Computed values

According to r2SCAN, TiMo2Ge6 (C222) has an average DOS within approximately ±0.4 eV of the Fermi level of 0.371 states/eV per atom.

According to r2SCAN, the (100) surface of WCrB2 (I41md) (6.0 Å film) has a WF of 4.66 eV.

At the evGW@r2SCAN level, a neutral selenium-on-silicon antisite defect in Na<sub>2</sub>BaSiSe<sub>4</sub> (I-42m, no. 121) (32 atoms/cell) shows a calculated widest band gap in the vicinity of the Fermi level of 2.614 eV and a calculated energy gap between occupied and unoccupied states of 2.614 eV.

At the PBEsol level, a substitutional nitrogen impurity at the carbon site (site 4 of 6) in ordered Sn<sub>1.5</sub>Si<sub>2.5</sub>GeC<sub>3</sub> (P1, no. 1) (site fraction 1/12) shows a ΔE<sub>sub</sub> of -0.84 eV.

At the r2SCAN+rVV10 level, a substitutional antimony impurity at the tellurium site (site 6 of 7) in ordered WS<sub>0.25</sub>Te<sub>1.75</sub> (Pm, no. 6) (site fraction 1/14) shows a cell parameter a of 6.053 angstrom, a b of 3.495 angstrom, a c lattice constant of 13.98 angstrom, an average bond length at the dopant site (3 nearest neighbors) of 2.776 angstrom and a change in cell volume per atom of -0.658 %.

At the PET-OMAD-S (machine-learned potential) level, Sn<sub>3</sub>Sb<sub>2</sub>As (I4/mmm, no. 139) (remark: without LO-TO splitting) shows a top zone-centre optical mode of 139 cm⁻¹.

According to HSE06, Tl3PO4 (P63) has a calculated widest band gap in the vicinity of the Fermi level of 3.571 eV and a calculated energy gap between occupied and unoccupied states of 3.571 eV.

According to r2SCAN, the IrSn<sub>2</sub> (311) surface (Fm-3m, no. 225) (film 7.7 angstroms in thickness) has a surface energy of 1.22 J/m2.